## AgNCO (space group Cmcm, #63), -2% biaxial strain in the (100) plane
MACE-MPA-0+D3(BJ) (machine-learned potential) results
volume: 15.4 Å³ per atom

## PdAg$_3$ (space group P6$_3$/mmc, #194)
PET-OMAD-S (machine-learned potential) results
volume: 16.1 Å³ per atom

## MgScCu$_2$ (space group Fm-3m, #225), +2% biaxial strain in the (111) plane
SevenNet-l3i5 (machine-learned potential) results
volume: 16.4 Å³ per atom

## Y$_3$GaAlSb$_5$ (space group R3m, #160)
HSE06 results
volume: 36.4 Å³ per atom

## Ir$_4$Sb$_4$Se$_3$S (space group R3, #146)
HSE06 results
volume: 19.4 Å³ per atom

## Y$_2$Pt$_2$In (space group Immm, #71)
vdW-DF2 results
remark: doubtful: it relaxed to a cell whose proportions differ from the given one's by over 8%
volume: 24.3 Å³ per atom

## CsRbCaCl$_4$ (space group I4mm, #107), -1.2% biaxial strain in the (001) plane
PBEsol results
volume: 32.9 Å³ per atom

## HfTi$_2$GaB (space group P4/mmm, #123)
PBEsol results
volume: 16.0 Å³ per atom